{"formula": "SrMgAgSn2", "sg": "I-4m2", "case": "(100) surface, 9.2 Å film", "xc": "r2SCAN+D3(BJ)", "remark": "doubtful", "density of states within about 0.2 eV of the Fermi level [states/eV per atom]": 0.313}
{"formula": "Ni₂PtFe", "sg": "I4̄m2, no. 119", "case": "(100) slab, 5.4 Å thick layer", "xc": "hybrid DFT (HSE06)", "density of states within about 0.2 eV of the Fermi level [states/eV per atom]": 0.332, "spin polarisation near the Fermi level [%]": -19.82, "largest spin moment on one atom [μB]": 3.482}
{"formula": "Zn₂Pd₈Pt", "sg": "C2/m, no. 12", "case": "(100) slab, 6.7 Å thick layer", "xc": "DFT-LDA", "density of states within about 0.2 eV of the Fermi level [states/eV per atom]": 1.175}
{"formula": "Ga₂CoTi", "case": "thin film exposing the (001) face, approximately 9 Å thick, indexed in the unit cell of the ordered structure", "xc": "DFT-LDA", "density of states within about 0.2 eV of the Fermi level [states/eV per atom]": 0.489}
{"formula": "In₃Te", "sg": "Pnma, no. 62", "case": "(001) slab, 12.9 Å thick layer", "xc": "DFT-LDA", "remark": "doubtful", "density of states within about 0.2 eV of the Fermi level [states/eV per atom]": 0.381}
{"formula": "Ag4CuAl3", "sg": "P2/m", "case": "(110) surface, 12.3 Å film", "xc": "hybrid DFT (HSE06)", "density of states within about 0.2 eV of the Fermi level [states/eV per atom]": 0.246}
{"formula": "ZnRh₄Zr₂Sc", "sg": "R3̄m, no. 166", "case": "(112̄0) slab, 9.0 Å thick layer", "xc": "DFT (r2SCAN)", "density of states within about 0.2 eV of the Fermi level [states/eV per atom]": 0.523}
{"formula": "Mo₄Ta₃", "sg": "R3̄m, no. 166", "case": "(0001) slab, 13.0 Å thick layer", "xc": "r2SCAN+SOC", "density of states within about 0.2 eV of the Fermi level [states/eV per atom]": 0.720}